Computed values

GaAlIn2P2Sb2 in No. 8 by r2SCAN => atomic volume 27.2 Å3/atom
CaRhNi in Imma by PBEsol => atomic volume 15.9 Å3/atom
α-Ge3N4, under uniaxial strain of -1.2% in the [11-20] direction by r2SCAN => atomic volume 12.3 Å3/atom
PdSrAs in No. 194 by TM => atomic volume 23.2 Å3/atom